- elementary step Al(CH$_{3}$)$_{2}$Cl* + * → Al(CH$_{3}$)$_{2}$* + Cl* on Co(0001): r²SCAN+rVV10//rev-vdW-DF2 (remark: the same calculation in rev-vdW-DF2 missed its lab check; it probably has a faster way to split; only an estimate, as no saddle converged; a reactant or product has no intact minimum; further bonds break past the saddle) apparent activation energy relative to the gas-phase reactant -0.27 eV
- interstitial O near the a-HfO$_{2}$/a-In$_{2}$O$_{3}$ interface, 0.0 Å into amorphous HfO$_{2}$ from interface 1, bonded to 1 Hf + 2 O at charge +2 and to 2 Hf + 1 In at charge -2: HSE (remark: one site in one model; this method missed its lab check) thermodynamic transition level ε(0/-2) relative to the valence band maximum of amorphous HfO$_{2}$ 2.16 eV, (0/-2) charge transition level below the CBM of amorphous HfO$_{2}$ 3.40 eV